N on O's site in Ba2LaTaO6 (C2/m) (site 8j at 0.04 0.27 0.31) was studied in r²SCAN with HSE06 band edges (remark: further charges may be stable), where its number of unpaired electrons in the +3 charge state equals 0.00, its number of unpaired electrons in the +2 charge state equals 1, its number of unpaired electrons in the +1 charge state equals 0.00 and its number of unpaired electrons in the -1 charge state equals 0.00. The (210) surface of luzonite-type As4GaIn3 (No. 215) (terminated by a half-occupied layer of InGa, with As beneath) was studied in r²SCAN+rVV10, where its In surface-atom displacement along the outward normal, referenced to the slab center equals -0.71 angstrom and its Ga surface-atom displacement along the outward normal, referenced to the slab center equals -1.17 angstrom. Aluminum on the indium site (Al_In) in AlCu2InS4 (No. 121) (in the growth environment that most promotes this defect) was studied in r²SCAN with HSE06 band edges, where its defect formation energy at mid-gap equals 0.15 eV. Within DFT-HSE06, the silicon–silicon complex (Si_Hf–Si_Hf) in HfO4Si (No. 141) is found to have an E_b for (Si_Hf–Si_Hf)•• formed from Si_Hf• + Si_Hf• (> 0 is attractive) of 1.64 eV, an E_b for (Si_Hf–Si_Hf)• formed from Si_Hf× + Si_Hf• (> 0 is attractive) of 1.39 eV, an E_b for (Si_Hf–Si_Hf)× formed from Si_Hf× + Si_Hf× (> 0 is attractive) of 0.98 eV and an E_b for (Si_Hf–Si_Hf)′′ formed from Si_Hf′ + Si_Hf′ (> 0 is attractive) of 3.29 eV. Within DFT-r2SCAN, a neutral vacancy on the carbon sublattice (V_C) in rhombohedral Al4C3 (6c site (0, 0, 0.22), under C-rich conditions) is found to have a defect formation enthalpy ΔH_f of 3.30 eV. The vacancy–gallium complex (V_Cd–Ga_Cd) in zinc-blende CdTe was studied in DFT-HSE06, where its ε(+/-) − E_v equals 0.33 eV and its E_c − ε(+/-) equals 1.18 eV. Within r²SCAN with HSE06 band edges, a substitutional strontium impurity at the silver site (Sr_Ag) in AgBaO9P3 (No. 19) (in the growth environment that most promotes this defect) (remark: further charges may be stable) is found to have an E_form at the VBM (q = +1) of -0.80 eV. Within DFT-r2SCAN, the (01-12) surface of Cs3(B12H12)Br (R-3m) (ending in half a plane of Cs over 2 H) is found to have an E_surf of 0.18 J m⁻². A native silicon interstitial (Si_i) in N10Si7Sr (No. 7) was studied in DFT-HSE06, where its ε(+/0) − E_v equals 3.49 eV, its donor ionization energy (+/0) equals 1.83 eV, its ε(0/2-) − E_v equals 4.36 eV, its E_c − ε(0/2-) equals 0.97 eV, its ε(2-/4-) − E_v equals 4.77 eV and its E_c − ε(2-/4-) equals 0.55 eV. The (311) surface of TbN (Fm-3m) (ending in half a plane of Tb over N) was studied in DFT-r2SCAN, where its Tb surface-atom displacement along the outward normal, referenced to the slab center equals -0.12 angstrom. The (110) surface of Mg4N12P6S (No. 217) (terminated by a half-occupied layer of P, with 2 N beneath, from the bulk band edges) was studied in DFT-HSE06, where its VBM depth below vacuum equals 7.67 eV. Within DFT-HSE06, a substitutional oxygen impurity at the fluorine site (O_F) in AuF4Li (No. 15) (Wyckoff position 8f (0.11, 0.1, 0.68)) is found to have an ε(+/0) − E_v of 0.47 eV, a donor ionization energy (+/0) of 3.87 eV, an acceptor ionization energy (0/-) of 3.81 eV and an E_c − ε(0/-) of 0.53 eV. Within DFT-r2SCAN, the (001) surface of B (Pnnm) (ending in B over B and 3 B) is found to have a surface LUMO depth below the bulk conduction band minimum of 0.81 eV and a direction-averaged surface stress (tensile positive) of -2.2 N/m. Within DFT-r2SCAN, the (100) surface of Rh5Ti3 (No. 55) (Rh-terminated, with Ti beneath) is found to have a Rh surface-atom displacement along the outward normal, referenced to the slab center of -0.21 angstrom. Titanium on the lead site (Ti_Pb) in O3PbTi (No. 15) was studied in DFT-HSE06 (remark: further charges may be stable), where its ε(2+/+) − E_v equals 2.91 eV, its E_c − ε(2+/+) equals 0.94 eV, its ε(+/-) − E_v equals 3.33 eV and its E_c − ε(+/-) equals 0.52 eV. The (101) surface of Au2Si2Sr (No. 139) (Sr-terminated, with Au beneath) was studied in DFT-r2SCAN, where its E_vac − E_F equals 1.90 eV. Within DFT-r2SCAN, the (11-20) surface of AgInS2 (No. 166) (AgInS2-terminated, with AgInS2 beneath, from the bulk band edges) is found to have a CBM depth below vacuum of 5.25 eV. Within DFT-r2SCAN, a dilute Al solute in Ba2Ir3O9 (I23) (remark: it replaces Ir) is found to have a heat of solution ΔH_sol at the solubility limit of 1.27 eV and a relaxation volume ΔV_rel of -4.0 Å³ per solute atom. The (01-12) surface of Al10Ba7 (No. 166) (Ba-terminated, with Ba and Al beneath and, on the other side, Ba-terminated, with Al beneath) was studied in DFT-r2SCAN, where its mean surface energy γ equals 0.61 J m⁻² and its mean direction-averaged surface stress (tensile positive) equals 0.6 N/m. RbF·2H2O (No. 26) was studied in r²SCAN+rVV10, where its exfoliation energy E_exf with the layer frozen at its bulk geometry equals 102.8 meV Å⁻², its interlayer spacing in the crystal equals 5.37 angstrom and its shortest interlayer contact equals 1.69 angstrom. Within DFT-r2SCAN, a dilute Ag solute in α-Ta2C (P-3m1) (remark: it replaces Ta) is found to have a heat of solution ΔH_sol at the solubility limit of 3.28 eV and a relaxation volume ΔV_rel of 1.1 Å³ per solute atom. Within r²SCAN+rVV10, the (001) surface of F6H6O2Zr (No. 15) (H-terminated, with F (out of HF), a half-occupied layer of O, H (out of HF) and H beneath) is found to have a H surface-atom displacement along the outward normal, referenced to the slab center of -0.66 angstrom. A vacancy on the fluorine sublattice (V_F) in AsF5 (No. 87) was studied in DD-RSH-CAM (remark: By its imaginary polar vibration the perfect crystal would distort at 0 K, and these numbers are for the undistorted form), where its ε(+/-) − E_v equals 7.62 eV and its E_c − ε(+/-) equals 3.81 eV. Within DFT-r2SCAN, the (10-2) surface of CuIrO6Zn2 (No. 14) (terminated by a half-occupied layer of Cu, with O beneath) is found to have a direction-averaged surface stress (tensile positive) of -1.9 N/m.